Computed values

Au/Cl/Si(100)-(2×1) (single Au adatom, one Cl per dimer atom) by r2SCAN+rVV10 (remark: it lies within the top layers, so is no ordinary adatom) => distance to the nearest Si atom (at its lowest site) 2.65 Å, height above the clean surface's outermost atom (at its lowest site) -2.25 Å, Bader charge (at its lowest site) -0.37 e, magnitude of its Hirshfeld spin moment (at its lowest site) 0.25 μB